Simulation summary

r2SCAN+rVV10 shifted to the HSE06 gap run on CdBrCl [#160] finished: ordinary refractive index at 589 nm = 1.98, real part of the refractive index for E ∥ c at 589 nm = 1.94
DFT-r2SCAN run on yttrium bismuth oxide YBiO₄ [#14] finished: formation energy relative to the convex hull = 0.0 meV/atom, cohesive energy of the solid = 5.17 eV atom⁻¹, ρ_calc = 7.46 g/cm³, ΔH_f (incl. SOC) = -2.129 eV atom⁻¹
DFT-r2SCAN run on intermetallic CuAuZn₅ [#74] finished: bulk resistivity times mean free path along the axis where the product is largest = 16.1 ×10⁻¹⁶ Ω m²
DFT-r2SCAN run on intermetallic BaMg₂Ag₄Zn [#166] finished: average partial charge on barium by Bader partitioning = 1.22 e, average partial charge on magnesium by Bader partitioning = 1.45 e, average partial charge on silver by Bader partitioning = -1.06 e, average partial charge on zinc by Bader partitioning = 0.11 e
DFT-r2SCAN run on intermetallic TaRuRhIn [#216] finished: average partial charge on tantalum by Bader partitioning = 1.38 e, average partial charge on ruthenium by Bader partitioning = -0.93 e, average partial charge on rhodium by Bader partitioning = -0.94 e, average partial charge on indium by Bader partitioning = 0.49 e
DFT-r2SCAN run on strontium calcium iridium oxide Sr₃CaIr₂O₉ [#14], 193Ir Mössbauer spectroscopy finished: site-averaged isomer shift δ_IS (rel. to Ir metal) = -0.13 mm/s
DFT-r2SCAN run on titanium copper selenide Ti₆CuSe₂ [#189] finished: Ti-3d N(E_F) per eV per Ti atom = 0.69, Cu-3d N(E_F) per eV per Cu atom = 0.27, Se-4p N(E_F) per eV per Se atom = 0.038
DFT-r2SCAN run on ordered W₀.₅Mo₀.₅Ni₇ [#123] finished: bulk resistivity times mean free path along the axis where the product is largest = 26.3 ×10⁻¹⁶ Ω m², current spin polarization = 2 %
DFT-r2SCAN run on copper titanium sulfide Cu₂TiS₃ [#12] finished: shortest Cu–S distance = 2.25 Å, shortest Ti–S distance = 2.31 Å
DFT-r2SCAN run on barium platinum silicide Ba₂PtSi₃ [#69] finished: wavelength of the reflectance dip = 550 nm, reflectivity at the dip = 28 %
DFT-r2SCAN run on ordered Ba₀.₂₅Ca₀.₇₅Mg [#123] finished: average partial charge on barium by Bader partitioning = 0.83 e, average partial charge on calcium by Bader partitioning = 1.19 e, average partial charge on magnesium by Bader partitioning = -1.10 e
r2SCAN shifted to the HSE06 gap run on TbScGe₂O₇ [#5] finished: principal index of refraction at λ = 589 nm with vibration direction 8° from c = 1.81, refractive index n_b at 589 nm = 1.84, refractive index (589 nm, nearly ⊥ bc plane) = 1.85
r2SCAN+rVV10 run on SrSnAs [P4/nmm] finished: occupied As 4p band center relative to the Fermi level = -1.95 eV
DFT-r2SCAN run on copper hafnium fluoride CuHf₂F₁₁ [#15] finished: magnitude of the Cu spin magnetic moment with spin-orbit coupling = 1.26 Bohr magnetons, total spin magnetic moment with spin-orbit coupling = 2.00 μB per formula unit
DFT-r2SCAN run on intermetallic Zr₆RuZn₅ [#65] finished: formation enthalpy = -0.4 eV atom⁻¹
DFT-r2SCAN run on spinel ZnCr₂Se₄ finished: occupation n_3d per Zn atom = 10, barycentre of the filled part of the Zn 3d band referenced to the valence band edge E_v = -7.01 eV, occupation n_3d per Cr atom = 4.7, barycentre of the filled part of the Cr 3d band referenced to the valence band edge E_v = -2.19 eV, occupation n_4p per Se atom = 4.8, barycentre of the filled part of the Se 4p band referenced to the valence band edge E_v = -2.88 eV
DFT-r2SCAN run on titanium tantalum carbide Ti₅TaC₅ [#12] finished: Fermi-level density of states = 0.34 per eV per atom
r2SCAN shifted to the HSE06 gap run on strontium aluminum sulfide SrAl₄S₇ [#31] finished: direct absorption edge (α = 1 μm⁻¹) = 4.77 eV, calculated onset–gap separation (E_onset − E_gap) = 0.36 eV, direct absorption edge (α = 10 μm⁻¹) = 5.10 eV, coefficient of direct absorption for 589 nm light = 0.00 per μm, photovoltaic efficiency limit of a 0.5 μm film from direct optical transitions = 0.0 %
DFT-r2SCAN run on chromium platinum arsenide CrPt₅As [#123] finished: d(log moment)/d(log volume) = 0.40, hydrostatic bulk modulus = 213 GPa
DFT-r2SCAN run on TaRhAu [Imm2] finished: bare Drude plasma energy = 3.48 eV, smallest principal Drude plasma energy ħω_p = 2.57 eV, position of the lowest plasmon resonance = 12.64 eV, fraction of incident sunlight absorbed by an opaque specimen = 50 %, visible light transmission (VLT) through a 10 nm film = 18 %, width of the photon-energy range with hyperbolic dispersion = 0.00 eV
DFT-r2SCAN run on intermetallic CaYPdCu [#38] finished: width of the photon-energy range with hyperbolic dispersion = 0.00 eV, average imaginary part of the interband relative permittivity (800–2500 nm) = 36
DFT-r2SCAN run on sodium zinc fluoride Na₂Zn₃F₈ [#12] finished: shortest Zn–F distance = 1.99 Å, shortest Na–F distance = 2.25 Å
r2SCAN+U run on K2NpSnO6 [Fm-3m] finished: formation enthalpy = -2.4 eV atom⁻¹
DFT-r2SCAN run on sodium yttrium zirconium sulfide NaYZrS₄ [#10] finished: formation enthalpy = -1.9 eV atom⁻¹